DFT results

Task: estimate the DFT-r2SCAN result for CuAlTeO6 in P42nm.
Answer: energy separation to the next valence band of the same spin 0.37 eV

Task: estimate the r2SCAN+rVV10 result for SnCrKSe4 in Pm.
Answer: energy separation to the next valence band of the same spin 0.00 eV

Task: estimate the DFT-r2SCAN result for PdMg2K3F9 in P-3m1.
Answer: energy separation to the next valence band of the same spin 0.02 eV

Q: What does r2SCAN+U give for Na3VF6 in P21/c?
A: The energy separation to the next valence band of the same spin is 0.00 eV.

Task: estimate the DFT-r2SCAN result for BiCrPoO6 in P-31c.
Answer: energy separation to the next valence band of the same spin 0.01 eV

Task: estimate the r2SCAN+rVV10 result for TiMnCs2S4 in Fddd.
Answer: energy separation to the next valence band of the same spin 0.11 eV

Q: What does r2SCAN+U give for WVCa2O6 in C2/m?
A: The energy separation to the next valence band of the same spin is 0.01 eV.

Task: estimate the r2SCAN+U result for KTlNiF6 in P-31c.
Answer: energy separation to the next valence band of the same spin 0.00 eV and absolute energy difference between the majority- and minority-spin VBMs 0.12 eV

Task: estimate the DFT-r2SCAN result for KRuTeO6 in P312.
Answer: energy separation to the next valence band of the same spin 0.11 eV

Q: What does r2SCAN+U give for CrAcTeO6 in P312?
A: The energy separation to the next valence band of the same spin is 0.01 eV.

Task: estimate the DFT-r2SCAN result for Np3GdK4O12 in Im-3m.
Answer: energy separation to the next valence band of the same spin 0.40 eV

Task: estimate the r2SCAN+U result for Nb2CrO6 in C2/m.
Answer: energy separation to the next valence band of the same spin 0.86 eV

Q: What does r2SCAN+U give for CuCoF5 in C2/c?
A: The energy separation to the next valence band of the same spin is 0.30 eV.

Task: estimate the r2SCAN+U result for Pb2NiTeO6 in Fm-3m.
Answer: energy separation to the next valence band of the same spin 0.00 eV

Task: estimate the DFT-r2SCAN result for Cu2Li2TeO6 in C2/m.
Answer: energy separation to the next valence band of the same spin 0.01 eV

Q: What does r2SCAN+U give for Ba2Sm2Fe4O11 in Cmmm?
A: The energy separation to the next valence band of the same spin is 0.00 eV.

Q: What does r2SCAN+rVV10 give for NpSc3K3S8 in R-3m?
A: The energy separation to the next valence band of the same spin is 0.21 eV.

Task: estimate the r2SCAN+U+rVV10 result for SnMnCa2Cl8 in P2/m.
Answer: energy separation to the next valence band of the same spin 0.38 eV

Q: What does DFT-r2SCAN give for TiCr2Na3S6 in C2/m?
A: The energy separation to the next valence band of the same spin is 1.12 eV.

Q: What does DFT-r2SCAN give for Na3AuIn3O8 in C2/m?
A: The energy separation to the next valence band of the same spin is 0.99 eV.

Q: What does r2SCAN+U give for Ba2MnTaO6 in Pnma?
A: The energy separation to the next valence band of the same spin is 0.52 eV.

Task: estimate the DFT-r2SCAN result for Na4Y3CrS8 in R-3m.
Answer: energy separation to the next valence band of the same spin 0.00 eV

Task: estimate the r2SCAN+rVV10 result for TiSc2Te4 in C2/m.
Answer: energy separation to the next valence band of the same spin 0.17 eV

Q: What does DFT-r2SCAN give for Ca2CmO4 in Pbam?
A: The energy separation to the next valence band of the same spin is 0.00 eV.